{"formula": "H-terminated AlN(0001) apart from the reaction site", "case": "reaction C2H5* → H* + C2H4(g) (β-hydride elimination; the group's β H atom goes to a surface Al atom that is two bonds from its site) at two neighbouring top atoms (Al-C2H5 and Al-H), θ_H = 0.75 ML, cell area 1.00 nm²", "xc": "r²SCAN+rVV10", "d(H–Al) at the TS (bond formed) [angstrom]": 1.58, "TS bond length of the C–H bond that is cleaved [angstrom]": 2.70, "transition-state interatomic distance of the Al–C bond broken in the reaction, smaller of two values [angstrom]": 2.42, "TS bond length of the longer of the two Al–C bonds that are cleaved [angstrom]": 2.61, "lower limit of the transition-state imaginary frequency [1/cm]": 81}